Calculated properties

Q: What does r2SCAN give for C36 Laves phase ScFe2?
A: The closest Fe–Fe contact distance is 2.48 angstrom and the Sc–Fe nearest-neighbor distance is 2.92 angstrom.

Q: What does r2SCAN give for NiPd4Zn5 in #123?
A: The Ni–Zn nearest-neighbor distance is 2.51 angstrom and the Pd–Zn nearest-neighbor distance is 2.62 angstrom.